Calculated properties

With DFT (r2SCAN), we obtain for the polar Pca2₁ phase of HfO2 with 6.25 cat.% Y and compensating vacancies on 1.56% of O sites ((111)-oriented film at -1% epitaxial strain, biaxial, one Hf30Y2O63 special quasirandom structure, uniform switching in which polar layers become spacers and vice versa) (remark: not checked against measurements) a ferroelectric switching energy barrier of 66.0 meV per formula unit, an energy offset of the reversed-polarization state from the starting state, without dopant migration of 17.3 meV per formula unit and a c-axis spontaneous polarization, half the polarization change on switching of 49.7 μC/cm².
Calculations on the band of the Si-H stretch of SiH bonded to two Cl and Ge (one mode per cell) at the reacting site after the step SiH2Cl2(g) → SiHCl2* + H* (at the two atoms of one dimer (bare Ge and bare Ge)) on clean Ge(001)-(2×1) surface (2.6 nm² per periodic cell) with r²SCAN+rVV10 (remark: the product may have lower forms) yield a harmonic vibrational frequency of 2207 cm^-1, a ν_anh (Morse estimate) of 2127 cm^-1 and a harmonic vibrational frequency upon H-to-D isotopic substitution of 1589 cm^-1.
Calculations on the Ti_Bi defect in alpha-bismuth telluride with hybrid DFT (HSE06) (remark: this method missed its lab check) yield a most positive thermodynamically stable charge state of 1 e and a lowest stable charge state of 0.00 e.
Calculations on vacancy-mediated migration of palladium in niobium nitride (NbN) (P-6m2, no. 187) (substitutional on the Nb site, paired with V_Nb) with DFT (r2SCAN) (remark: not checked against measurements; activation energies built on it missed their lab check) yield an in-plane migration barrier, (001) plane of 2.15 eV, an upper bound on the 3D migration barrier of 3.24 eV and an energy of the highest solute–vacancy exchange transition state above the lowest-energy solute–vacancy pair of 1.78 eV.
With DFT (r2SCAN), we obtain for a Ga atom (bonded to 5 O; to 4 O without the defect; 3.47 Å from the defect) at an O vacancy (charge +2; the missing O was bonded to 3 Ga; nearest metals Ga at 1.8 Å, Ga at 2.1 Å, Ga at 2.8 Å, In at 3.1 Å and Ga at 3.5 Å) in In-Ga-O in the amorphous phase (In:Ga at. ratio 1:2) (remark: such values missed their lab check; a learned potential made the glass) a C_Q(⁷¹Ga) of -22.0 MHz and a η (EFG) of 0.52.
With DFT (r2SCAN), we obtain for a Ti atom (bonded to 1 C at 2.08 Å, 4 Al at 2.77 to 2.92 Å and 4 Ti at 2.88 to 2.98 Å; 3.3 Å from the defect's centre; 4.1 Å into the electrode from the electrode's outer plane) at Cl on C's site (0.8 Å into the electrode from the electrode's outer plane) in a stack of monoclinic HfO2(001) between Ti3AlC(001) electrodes (remark: one small model of the interface; includes a wider rearrangement of the stack; the stack's own moments are left out) a Bader partial charge q of titanium (ground state) of 0.92 e.
Calculations on Si–N bond cleavage by F⁻ in the silicon nitride cluster model SiF3-NHSiH3 in aqueous solution (1 M etchant, 4 more waters treated explicitly, associative channel) with LC-ωPBE-D3(BJ)/SMD//B3LYP-D4 (remark: this method missed its lab check) yield a ΔG(separated reactants → reactant complex) at 25 °C of 18.1 kJ/mol, a ΔG_TS1 relative to the sum of the isolated reactants (Si–F bond making, T = 25 °C) of 23.9 kJ/mol, a relative Gibbs energy of intermediate 1 (adduct, 25 °C, separated reactants = 0) of -30.3 kJ/mol, a ΔG‡(TS2) with respect to the separated reactants for Si–O bond formation at 25 °C of 5.2 kJ/mol, a ΔG of the second intermediate vs. separated reactants (adduct, 25 °C) of -2.2 kJ/mol and a Gibbs free energy of TS3 (2 H transfers) relative to the separated reactants at 25 °C of 8.9 kJ/mol.
Calculations on an O atom (in C5MoO5; bonded to C; one of 3 alike) of the adsorbed product of the step Mo(CO)6 → Mo(CO)5* + CO* on adsorbate-free Co (0001) facet (adsorbed at a surface density of 1.19 × 10¹⁴ per cm²) with r²SCAN on r²SCAN+rVV10 geometries (remark: the product may have lower forms) yield a ground-state partial charge on O from Bader analysis of -1.13 e, a Bader charge of O with the core hole (hole charge included) of -0.72 e, a Bader electrons gained by the adsorbate upon core-hole creation (overestimates the charge transfer) of 0.90 and an initial-state ΔBE(O 1s) range across like atoms (max − min) of 0.37 eV.